Computed values

ωB97M-V/SMD//B3LYP-D4 predicts that Si–N bond scission by N(CH$_{3}$)$_{4}$⁺/OH⁻ in water for the Si(NH$_{2}$)(OH)$_{2}$-NHSiH$_{3}$ cluster model of silicon nitride (with 3 extra water molecules treated explicitly, 1 mol L⁻¹ preassembled etchant, via an associative pathway) (remark: this method missed its lab check) has a reactant complex (RC) electronic energy relative to infinitely separated reactants of -82.3 kJ mol⁻¹, an electronic energy of the first transition state (Si–O bond formation with hydrogen transfer) with respect to the isolated reactants of -25.1 kJ mol⁻¹, an electronic energy of INT1 (adduct) relative to the isolated reactants of -68.6 kJ mol⁻¹, an electronic energy of TS2 (2 H transfers) relative to the separated reactants of -40.1 kJ mol⁻¹, a ΔE$_{el}$(separated reactants → adduct IM2) of -86.7 kJ mol⁻¹ and an electronic energy of transition state 3, in which Si-N breaks and 2 H are transferred, measured from the separated reactants of -24.4 kJ mol⁻¹.